Calculated properties

Q: What does Boltzmann equation in r2SCAN give for CuBO2 in I-4m2 (temperature: 300, grain: 20)?
A: The average lattice thermal conductivity at 300 K from the Boltzmann transport equation with r2SCAN is 97.72 W m-1 K-1, the r2SCAN BTE phonon thermal conductivity κph in the direction of poorest heat conduction at 300 K is 59.26 W m-1 K-1, the ratio of maximum to minimum directional lattice thermal conductivity at 300 K from the Boltzmann transport equation with the r2SCAN functional is 1.97, the average relative linewidth ⟨Γ/ω⟩ at 300 K from the r2SCAN phonon Boltzmann equation is 0.63 %, the ratio of coherence conductivity κc to total lattice thermal conductivity κL at 300 K (BTE with the r2SCAN functional) is 0.32 % and the average lattice thermal conductivity at 300 K for a grain size of 20 nm (r2SCAN) is 27.4 W m-1 K-1.

Task: estimate the r2SCAN result for Sc7Se8 in Fm-3m.
Answer: shear modulus μ 50 GPa and E-modulus 124 GPa

Q: What does an optimally tuned hybrid with spin-orbit coupling give for Sr4HfO6 in R-3c?
A: The theoretical bandgap is 6.20 eV.

Q: What does r2SCAN+rVV10 give for K3CuIn4Se8 in P21?
A: The shear modulus μ is 15 GPa and the E-modulus is 37 GPa.

Task: estimate the r2SCAN+rVV10 result for Al2TeSe4 in I4/m.
Answer: mass per unit volume 4.56 g cm⁻³, energy relative to the most stable decomposition products -2 meV per atom and cohesive energy Ec 3.69 eV per atom

Q: What does r2SCAN give for arsenic(V) oxide (As2O5) in P41212?
A: The mass per unit volume is 4.43 g cm⁻³, the energy relative to the most stable decomposition products is -141 meV per atom and the cohesive energy Ec is 4.01 eV per atom.
When As2O5 (P212121) is measured, the cohesive energy is 4.0329 eV per atom (0 K). When As2O5 (phase not stated) is measured, the density is 4.32 g/cm³ (described as amorphous powder).

Task: estimate the r2SCAN result for HoScNi(012) in Pnma (ISPIN = 1).
Answer: work function φ 3.21 eV

Task: estimate the HSE06 result for Ba4ZrTi2SnO12 in P63mc.
Answer: volume per atom 13.9 Å³/atom

Task: estimate the r2SCAN result for Ag2Au3Ga in C2/c.
Answer: rms group velocity of electrons at the Fermi energy 10.54 10⁵ m/s, unscreened plasma frequency along a 6.92 eV, ωp,b 6.59 eV and plasma energy along the c direction 6.56 eV

Q: What does r2SCAN give for LiTl2GaF6 in Fm-3m?
A: The magnetization M is 0.00 Bohr magnetons per atom.

Q: What does r2SCAN give for Mg2Rh3Be in Cmmm?
A: The magnetization M is 0.00 Bohr magnetons per atom.

Q: What does perturbation theory (r2SCAN) give for Zn4BiSb7 in P21 (temperature: 600, bands: hse06, carriers: electrons, doping: 19)?
A: The high-frequency dielectric constant used as input to AMSET is 13.5.

Task: estimate the r2SCAN result for Zr8N7 in P4/mmm.
Answer: shear modulus μ 137 GPa and E-modulus 344 GPa

Q: What does r2SCAN+rVV10 give for CuBe2BS4(210) in Pnma?
A: The surface energy γ is 0.65 J/m2.

Task: estimate the r2SCAN result for La3MoC3 in P63/m.
Answer: formation energy from the elements -0.22 eV per atom

Q: What does r2SCAN give for ordered Mg0.5Cd0.5I2 in I-4?
A: The formation energy from the elements is -0.95 eV per atom.

Task: estimate the r2SCAN result for Fe8Al18Si5 in R-3.
Answer: magnetization M 0.00 Bohr magnetons per atom

Task: estimate the r2SCAN result for the (111) surface of Hf2ReB2 in P4/mbm.
Answer: surface energy γ 3.37 J/m2

Q: What does r2SCAN+rVV10 give for Ge3Te4 in P-3m1 (ISPIN = 1)?
A: The mass per unit volume is 6.24 g cm⁻³, the cohesive energy Ec is 3.21 eV per atom and the DOS at the Fermi level is 0.33 per eV per atom.

Q: What does r2SCAN+rVV10 give for CsAlSb4(001) in Pnma?
A: The surface energy γ is 0.55 J/m2.

Q: What does derived from AMSET without the carriers' screening of phonons (r2SCAN's bands fitted to HSE06's, with spin-orbit coupling), and from the phonons' Boltzmann equation (r2SCAN) give for α-tin tungstate (temperature: 300)?
A: The maximum n-type thermoelectric figure of merit at 900 K (κL scaled from 300 K) is 0.28.

Task: estimate the r2SCAN result for the (111) surface of CoAl2 in Fm-3m (no spin).
Answer: surface energy γ 1.57 J/m2

Q: What does PBEsol give for TiVO4(010) in Cmmm?
A: The work function φ is 5.29 eV.

Q: What does r2SCAN give for K2Na5F in P-3m1?
A: The mass per unit volume is 1.21 g cm⁻³, the cohesive energy Ec is 1.68 eV per atom and the DOS at the Fermi level is 0.399 per eV per atom.